First-principles data

* aqueous cleavage of the Si-Si bond of Si(OSiH3)3-SiH3 (a cluster model of silicon under its native oxide) by water, associative mechanism, in pure water, 3 extra water molecules treated explicitly: ωB97M-V/C-PCM//B3LYP-D4 (remark: this method missed its lab check; the change with temperature is unreliable) lg(k/s⁻¹) per bond from Eyring theory in pure H2O at 80 °C -6.7, lg(k/s⁻¹) per bond from Eyring theory in pure H2O at 160 °C -4.7
* Si–O bond-breaking step in the wet etching of SiO2 (modeled by the Si(OH)3-OSi(OH)3 cluster) by aqueous HF with acetic acid, 3 further explicit waters, etchant at 1 mol/L, its parts already together, a second alternative to the lowest path found, associative path: PBE0-D3(BJ)/SMD//B3LYP-D4 (remark: this method missed its lab check) Gibbs free energy barrier at 25 °C (largest rise from the reactants or any preceding minimum) 54.2 kJ mol⁻¹
* a Si vacancy with added H near the interface of SiO2 on Si(001) (model 3), 3.4 Å into the Si from interface 1: HSE06 (remark: one site in one model; includes a wider rearrangement of the stack; not checked against measurements) binding energy relative to interstitial H at a depth of 8.3 Å in the Si (positive if bound) with the Fermi level at the Si conduction band minimum 2.05 eV
* bilayer of H-WSTe (Te-W-S from the bottom) on MoSe2 with its upper layer shifted 1/6 of the cell's long diagonal from AbA AbA stacking, sites lettered from the bottom, anions in capitals, strained to a common lattice, AbA BcB is at 1/3: r2SCAN+rVV10 (remark: not checked against measurements) energy relative to AbA BcB stacking 37.81 meV per unit cell, distance from the top atomic plane of the lower layer to the bottom atomic plane of the upper layer 3.805 Å, potential step ΔV (upper minus lower vacuum) -1356.2 mV
* aluminum nitride, Y at the Al position adjacent to the Al vacancy (YAl–VAl), total magnetic moment 2 μB for q = -1 and 1 μB for q = -2, metastable configuration at q = -2: HISS (remark: such values missed their lab check) full width at half maximum of the emission band at 0 K for electron capture at charge -1 0.55 eV, emission bandwidth at 0 K for hole capture by a center of charge -2 0.53 eV
* hexagonal gallium nitride in #186, substitutional Sn solute on the Ga site at the (0001) growth fault (I1), charge state +1: r2SCAN Bader charge on Sn at the site closest to the fault plane 2.05 e, nearest-neighbor distance of Sn on the site nearest the fault plane 2.042 Å, Bader charge of Sn far from the fault 2.05 e, shortest interatomic distance to Sn at a site far from the fault 2.043 Å
* hydroxylated α-Al2O3(0001) (15.3 bridging OH/nm²), C atom (in C2H5Zn; bonded to 3 H and C) of the adsorbed product of the step O-H* + ZnEt2 → O-ZnEt* + C2H6, at a coverage of 0.73/nm²: HSE06 ΔSCF on r2SCAN+rVV10 geometries (remark: its lab check passed, but had no case like this; the product may have lower forms) binding energy E_b of the carbon 1s level with respect to the vacuum level of the surface without adsorbates (calibrated to one measured line) 288.99 eV
* gallium arsenide, Cl at the As position (ClAs), charge q = 0, with off-site relaxation of Cl, n_def = 1×10²⁰ cm⁻³, T = 300 K, relaxation-time approx.: PBEsol (partly with r2SCAN force constants) + T-matrix and Boltzmann transport (remark: the same calculation in r2SCAN missed its lab check; rough, as an atom is too loosely held to be harmonic) frequency below which phonons carry 50% of the heat 1.7 THz, phonon MFP at 50% thermal conductivity accumulation 46 nm